First-principles data

DFT (r2SCAN) gives cubic Mg2Sr (Fd-3m, cubic) a mean Bader atomic volume of strontium of 24.7 Å^3 and a mean Bader atomic volume of magnesium of 34.8 Å^3.

DFT (r2SCAN) predicts that Ca2NiPtSn4 (Amm2) has a D(E_F) with spin-orbit interaction of 0.32 per eV per atom.

DFT (r2SCAN) predicts that triclinic TiTl3OF5 (P1, triclinic) has an O quadrupolar coupling constant C_Q (absolute value) of 1.37 MHz and a highest-frequency O NQR line of 0.394 MHz.

DFT (r2SCAN) gives cubic AuRhMgY (F-43m, cubic) a ħω_p of 6.50 eV, a root-mean-square Fermi velocity of 7.31 ×10⁵ m/s and a ρ_0 × λ of 9.06 ×10⁻¹⁶ Ω m².

DFT (r2SCAN) gives rhombohedral Co8HfMg3 (R3m, rhombohedral) a Hf spin moment magnitude (with SOC) of 0.36 μB and a total spin moment M_spin with spin–orbit coupling (SOC) of 11.56 μB per formula unit.

DFT (r2SCAN) predicts that triclinic CaCuC2O6 (P-1, triclinic) has an effective electron mass at 3° to the a direction of 7.7 m_e.

DFT (r2SCAN) predicts that monoclinic AlZn3Mg (P2_1/m, monoclinic) has a formation enthalpy of -0.03 eV/atom.

DFT (r2SCAN) predicts that tetragonal ZnPt7Sr2P3 (I-4m2, tetragonal) has a mean Bader atomic volume of strontium of 15.8 Å^3, a mean Bader atomic volume of platinum of 19.8 Å^3, a mean Bader atomic volume of zinc of 10.6 Å^3 and a mean Bader atomic volume of phosphorus of 15.0 Å^3.

r2SCAN+rVV10 gives rhombohedral OsSrCl6 (R-3m, rhombohedral) an energy above the convex hull of 75 meV per atom, an energy of cohesion of 3.75 eV/atom, a D_calc of 4.15 g/cm³ and a ΔH_f (incl. SOC) of -1.434 eV/atom.

r2SCAN+rVV10 predicts that trigonal ThInNaCl6 (P-31c, trigonal) has a formation enthalpy of -2.09 eV/atom.

DFT (r2SCAN) gives tetragonal GaZn2NaO4 (I-42m, tetragonal) a formation enthalpy of -1.81 eV/atom.

DFT (r2SCAN) predicts that tetragonal AlZnAgCu (P4mm, tetragonal) (remark: metallic, and in good metals electrons carry most of the heat) has a Pugh's ratio B/G of 3.66, a longitudinal sound velocity of 4.54 km s⁻¹, a transverse sound velocity of 2.03 km s⁻¹, a Debye sound velocity v_D of 2.29 km s⁻¹, a Debye temperature of 281 K and a glass limit of κ_lat of 0.82 W/(m·K).

DFT (r2SCAN) gives rhombohedral ZnFe3Nb2 (R-3m, rhombohedral) a highest spin moment in any atom-centred sphere of 2.39 μB.

DFT (r2SCAN) predicts that tetragonal Ga9In2Zn (P4/mmm, tetragonal) has a shortest Ga–Ga bond length of 2.71 angstrom, a shortest Zn–Ga distance of 2.71 angstrom and a shortest In–Ga distance of 2.98 angstrom.

DFT (r2SCAN) predicts that orthorhombic RhRuNi (Imm2, orthorhombic) has a mean atomic volume of 12.6 Å^3/atom.

DFT (r2SCAN) gives tetragonal IrCoTiGe (I-4m2, tetragonal) a formation enthalpy of -0.53 eV/atom.